{"formula": "CGeSi2", "sg": "P-4m2, No. 115", "xc": "r2SCAN", "mean density of states in a window of roughly ±0.4 eV centred on EF [states/eV per atom]": 0.120}
{"formula": "CNNbTi", "sg": "C2/m, No. 12", "case": "(010) surface plane, 6.1 Å thick film", "xc": "r2SCAN", "E_surf [J/m^2]": 3.06}
{"formula": "ordered WSe1.75Te0.25", "sg": "P3m1, No. 156", "case": "iodine-for-selenium substitution (site 2 of 7), substituted fraction x = 1/28", "xc": "PBE", "remark": "doubtful: it includes the strain energy of another functional's geometry", "ΔE_sub [eV]": 2.15}
{"formula": "Hf3La4O14Zr", "sg": "R-3m, No. 166", "xc": "r2SCAN", "E_form [eV/atom]": -3.84}
{"formula": "Al6InO12Y", "sg": "P1, No. 1", "xc": "PBE", "atomic volume [Å³ per atom]": 11.1}
{"formula": "NiSi2Zr", "sg": "Pmn2_1, No. 31", "xc": "LDA", "mean density of states in a window of roughly ±0.2 eV centred on EF [states/eV per atom]": 0.280}
{"formula": "ordered Hf0.5Zr0.5S2", "sg": "P2/m, No. 10", "case": "two-dimensional structure, 2-layer slab", "xc": "optB88-vdW", "computed smallest direct gap [eV]": 1.134}
{"formula": "hP12-WB2", "sg": "P63/mmc", "case": "Cr substituting for W, 1 in 16", "xc": "PBEsol", "unit-cell edge length a [Å]": 2.996, "lattice parameter c [Å]": 13.90, "average of the 10 shortest interatomic distances from the doping site [Å]": 2.290, "relative change in volume per atom [%]": -0.825}
{"formula": "Co12FeIr", "sg": "R-3, No. 148", "xc": "PBEsol", "remark": "doubtful", "mean density of states in a window of roughly ±0.4 eV centred on EF [states/eV per atom]": 1.250}
{"formula": "ordered Ge0.25Si0.75C", "sg": "P3m1, No. 156", "case": "boron-for-carbon substitution (site 4 of 4), substituted fraction x = 1/16", "xc": "PBE", "ΔE_sub [eV]": 1.92}
{"formula": "Ti4Ta2HfVSi8", "sg": "Cmmm", "xc": "PBEsol", "theoretical density [g/cm^3]": 7.110, "mean nearest-neighbour distance [Å]": 2.571, "unit-cell edge length a [Å]": 7.163, "unit-cell parameter b [Å]": 8.808, "lattice parameter c [Å]": 7.458, "average nearest-neighbor distance around V (CN = 12) [Å]": 2.723}
{"formula": "CuO4Sr2", "sg": "I4/mmm, No. 139", "case": "(001) surface plane, 12.1 Å thick film", "xc": "PBE", "remark": "doubtful: it includes the strain energy of another functional's geometry", "E_surf [J/m^2]": 0.44}
{"formula": "W2Mo2SSe7", "sg": "Cm", "xc": "HSE06@PBE", "computed widest DOS gap near the Fermi level EF [eV]": 1.246, "computed E_gap (HOMO-LUMO) [eV]": 1.246}
{"formula": "γ-InSe", "xc": "PBE+D3(BJ)", "atomic volume [Å³ per atom]": 29.3}
{"formula": "half-Heusler NiSbY", "xc": "SevenNet-l3i5 (machine-learned potential)", "aggregate compressional wave velocity VP [km s⁻¹]": 4.613, "transverse sound velocity vt of the polycrystalline aggregate [km s⁻¹]": 2.229, "Debye temperature from elastic wave velocities [K]": 268.4}
{"formula": "F4FeMg", "case": "(100)-cut slab, thickness ≈ 10 Å, indexed as {110} in the underlying tetragonal cell", "xc": "revPBE", "WF [eV]": 4.99}
{"formula": "tetragonal O2Zr", "expt.": "band gap 5.8 eV (tetragonal)", "xc": "r2SCAN", "computed widest DOS gap near the Fermi level EF [eV]": 4.633, "computed E_gap (HOMO-LUMO) [eV]": 4.633}
{"formula": "ScAl7N8", "sg": "Pm", "case": "neutral Sc-on-Al antisite (site 4 of 7), 32-atom cell, from the pure elements", "xc": "PBE", "formation energy [eV]": -0.11}
{"formula": "Ag3SBr", "sg": "R3", "case": "As substituting for S, 1 in 7", "xc": "PET-OMat-S (machine-learned potential)", "ΔE_sub [eV]": 1.11}
{"formula": "HfSeTe", "sg": "P3m1, No. 156", "case": "two-dimensional structure, 1L", "xc": "optB86b-vdW", "mean density of states in a window of roughly ±0.2 eV centred on EF [states/eV per atom]": 0.205}
{"formula": "Al2Te3", "sg": "R3, No. 146", "case": "neutral tellurium vacancy (site 1 of 4), 30-site supercell", "expt.": "undoped Al2Te3 (phase not stated): band gap 2.4 eV", "xc": "HSE06@PBE", "computed widest DOS gap near the Fermi level EF [eV]": 1.330, "computed E_gap (HOMO-LUMO) [eV]": 1.330}
{"formula": "C54 Si2Ti", "sg": "Fddd, No. 70", "case": "(001) surface plane, 6.4 Å thick film", "expt.": "Si2Ti (Fddd): work function 4 eV (approximate mid-value of reported values)", "xc": "PBE", "WF [eV]": 3.78}
{"formula": "BiSbSe3", "sg": "R3m, No. 160", "case": "two-dimensional structure, 1L", "xc": "HSEsol", "remark": "doubtful", "VBM depth below vacuum [eV]": 6.07}
{"formula": "BiSbSnTe4", "sg": "R3m, No. 160", "case": "two-dimensional structure, 1L", "xc": "rev-vdW-DF2", "VBM depth below vacuum [eV]": 5.21}
{"formula": "SmScCo4", "sg": "F-43m", "xc": "MACE-MPA-0 (machine-learned potential)", "E_form [eV/atom]": -0.19}
{"formula": "As4Cd2KRbY2", "sg": "Cm, No. 8", "xc": "AM05", "average electron effective mass [m₀]": 0.33}
{"formula": "AlTi", "sg": "Pmmm, No. 47", "case": "(110) surface plane, 4.7 Å thick film", "xc": "LDA", "remark": "doubtful: it includes the strain energy of another functional's geometry", "E_surf [J/m^2]": 1.61}
{"formula": "Al4CuRu", "sg": "I422, No. 97", "xc": "PBE", "remark": "doubtful: the cell is unstable against strain in DFT", "stiffness matrix element C11 [GPa]": 125.7, "stiffness matrix element C12 [GPa]": 144.0, "stiffness matrix element C13 [GPa]": 56.87, "stiffness matrix element C33 [GPa]": 157.8, "stiffness matrix element C44 [GPa]": 37.88}
{"formula": "InGa2Al3N6", "sg": "P1", "case": "Pb substituting for Ga (site 2 of 2), 1 in 4", "xc": "PET-OMAD-S (machine-learned potential)", "ΔE_sub [eV]": 4.06}
{"formula": "ordered SnS0.5Te0.5", "sg": "R-3m, No. 166", "case": "(11-20) surface plane, 8.5 Å thick film", "xc": "HSE06", "VBM depth below vacuum [eV]": 4.74}
{"formula": "ordered Sn0.2Si0.8C", "sg": "Cm, No. 8", "case": "neutral carbon vacancy (site 1 of 5), 30-site supercell", "xc": "PBEsol", "remark": "doubtful: the moment doesn't fit the electron count, so bands are partly filled on this k-mesh", "total spin moment ms of the cell [μ_B]": 1.333, "max. atomic spin moment ms [μ_B]": 0.146}
{"formula": "IrPtSi2", "sg": "Pmc2_1, No. 26", "case": "(010) surface plane, 6.1 Å thick film", "xc": "PBE", "mean nearest-neighbour distance [Å]": 2.336, "film thickness measured between the outermost atomic centers [Å]": 6.018, "shortest interatomic distance [Å]": 2.313}